DFT results

Q: What does DD-PBE0 on HSE06 geometries give for La-site Ti in A-lanthana (charge +2, spin 1/2, about Cs symmetry, nucleus: O with 4 La at 2.37 to 2.44 Å, 2.96 Å from the atom with the most spin, mean of 2 alike)?
A: The isotropic part of the ¹⁷O hyperfine tensor is -2.10 MHz, the ¹⁷O anisotropic HFCC A_aniso (A∥ = A_iso + 2A_aniso) is -3.64 MHz, the ¹⁷O quadrupolar coupling constant C_Q is -0.60 MHz and the Voronoi spin population of the atom is 0.019 electrons.

Task: estimate the GGA-PBEsol result for the band of the Si-N stretch of NH2 bonded to Si (2 modes per cell) at the reacting site after the step N-H* + SiPh(OMe)3 → N-SiPh(OMe)2* + MeOH on β-Si3N4(0001) with 6.0 NH2/nm² and 6.0 NH/nm² (supercell cross-section 1.5 nm²) (remark: the product may have lower forms).
Answer: mean internuclear distance r of the bonds taking part in the stretch 1.732 angstrom

Task: estimate the PBE0-D3(BJ) on r2SCAN+rVV10 geometries result for one triplet O2 molecule in amorphous Hf2Si2O5N2 (at one cell's lowest site, centred 2.63 Å from the nearest atom of the undisturbed glass, closest contact O to O 2.66 Å) (remark: not checked against measurements; a learned potential made the glass; the search can miss sites where the gas takes an electron or reacts).
Answer: E_sol (vs. free gas, < 0 if bound) 0.07 eV

Q: What does harmonic transition-state theory on RPBE//rev-vdW-DF2 give for SiH2Cl2* → SiH2Cl* + Cl* on Ni/Si-terminated NiSi(111) with 1.9 (Cp) per nm² already adsorbed (cell cross-section 1.54 nm^2) (remark: getting through the layer probably has a higher barrier; only an estimate, as no saddle converged)?
A: The log10(k_rev/s⁻¹) at 300 °C, per site at unit coverages is -1.9 and the log10(reaction probability per collision from the gas) at 300 °C, site blocking by the layer ignored is -8.1.

Task: estimate the optB88-vdW//rev-vdW-DF2 result for the dissociation of adsorbed CH3OH to adsorbed CH3 and OH on the Mo(321) surface with CH2CHCH2 preadsorbed at a coverage of 2.7 nm⁻² (cell cross-section 1.11 nm^2) (remark: the same calculation in rev-vdW-DF2 missed its lab check on clean surfaces' barriers; a structure isn't fully relaxed; any barrier to entering the layer is left out).
Answer: transition-state energy referenced to the vapor-phase reactant 0.01 eV

Q: What does RPBE on rescaled PBEsol geometries give for a (243)-oriented surface of titanium mononitride (TiN) (#225) (unreconstructed, vicinal to Ti-terminated (111), lowest-energy step-edge termination (PBEsol, midway chemical potentials), least-coordinated atom Ti with 3 neighbours, 1 excess N atom per period relative to bulk and terraces) (remark: not checked against measurements)?
A: The vacuum work function is 3.83 eV.
In the lab, TiN (Fm-3m) shows a work function of 3.75 eV.

Q: What does rev-vdW-DF2//r2SCAN+rVV10 give for the etch reaction CdF2(s) + H2(g) → CdHF(g) + HF(g) of bulk CdF2 (Fm-3m) (remark: only r2SCAN+rVV10 has a lab check's verdict)?
A: The overall energy of reaction per atom etched is 2.46 eV.

Q: What does r2SCAN on HSE06 geometries give for Mg on Ga's site next to Zn on Ga's site in β-Ga2O3 (C2/m) (charge -1, spin 1/2, on the Ga site with 4 O at a mean 1.84 Å and the Ga site with 6 O at a mean 2.00 Å, about C1 symmetry, nucleus: Ga with 4 O at 1.83 to 1.86 Å, 3.3 Å from the atom with the most spin) (remark: the isotropic part lacks core polarization; in a test radical the isotropic part was over 25% off the all-electron value)?
A: The Fermi contact term for ⁶⁹Ga is -21.5 MHz and the dipolar hyperfine coupling T(⁶⁹Ga) (A∥ = A_iso + 2T) is 0.63 MHz.

Q: What does r²SCAN give for vacancy-mediated migration of Au in AlSc (#221) (replacing aluminum, with an aluminum-site vacancy as its partner) (remark: not checked against measurements)?
A: The solute–vacancy binding energy (positive = attractive) is 0.20 eV.

Q: What does r²SCAN give for Ge on In's site next to N on O's site in bixbyite In2O3 (Ia-3) (charge +3, C1 symmetry, atom: the defect's N, with 1 O and 1 Ge as neighbours)?
A: The angle at the nitrogen atom between its bonds to O and Ge is 101 deg.

Task: estimate the rev-vdW-DF2 with HSE06 band edges result for Cd-site Bi in wurtzite cadmium sulphide (using elemental reference phases for the atomic chemical potentials) (remark: not checked against measurements).
Answer: E_form (E_F at midgap) 1.09 eV and most stable charge state with the Fermi level at midgap 1 e

Q: What does transition-state theory on r2SCAN+rVV10 give for the etch step (*Si)2(*SiH)SiI + HI(g) → (*Si)(*SiH)SiI2 + *SiH (HI breaking the Si-Si back bond) on Si(100)-(2×1), with one H on each dimer atom (1.18 nm² cell) (remark: this method missed its lab check on barriers; a lower path may exist)?
A: The log10 reaction rate (s⁻¹ per free site, from gas, 1 Torr, 25 °C) is -20.7, the log10 reaction rate (s⁻¹ per free site, from gas, 1 Torr, 250 °C) is -10.6, the log10 reaction rate (s⁻¹ per free site, from gas, 1 Torr, 600 °C) is -5.1, the log10 of the forward rate constant (s⁻¹) at 25 °C, starting from the adsorbed reactant is -13.8 and the log10 of the forward rate constant (s⁻¹) at 250 °C, starting from the adsorbed reactant is -2.6.

Q: What does rev-vdW-DF2//r2SCAN+rVV10 give for PH3 on clean GaSb(110) (molecular adsorbate, areal density 0.63 nm⁻²) (remark: the same calculation in r2SCAN+rVV10 missed its lab check)?
A: The ΔE_ads (negative means binding) is -0.63 eV.

Q: What does r2SCAN with HSE06 band edges give for Ir on Ga's site in Ga3AlP4 (P-43m) (an ordered alloy, with the pure elements as reservoirs) (remark: a lower state may be missing; not checked against measurements)?
A: The E_form (E_F at midgap) is 2.02 eV and the most stable charge state with the Fermi level at midgap is 0.00 e.

Q: What does HISS give for an N vacancy near the interface of Si3N4 on GaN(1-100) (1.6 Å into the GaN from interface 2, at a site bonded to 4 Ga, Fermi level at the VBM of GaN, against N2 molecules) (remark: one site in one model; not checked against measurements)?
A: The E^f (q = +2) is -0.37 eV, the E^f (q = +1) is 0.74 eV, the E^f (q = 0) is 4.12 eV, the E^f (q = -1) is 7.51 eV and the E^f (q = -2) is 12.15 eV.

Task: estimate the transition-state theory on r2SCAN+rVV10 result for Ge/Ti(0001) (single adatom) (remark: this method missed its lab check on barriers; the prefactor is assumed, and may be tenfold off; only a scale, as the barrier is under 3 kT).
Answer: hopping rate per path in the easiest direction at 25 °C 4.1e+11 s⁻¹, hopping rate per path in the easiest direction at 100 °C 8.8e+11 s⁻¹, hopping rate per path in the easiest direction at 250 °C 2.3e+12 s⁻¹ and hopping rate per path in the easiest direction at 400 °C 4.2e+12 s⁻¹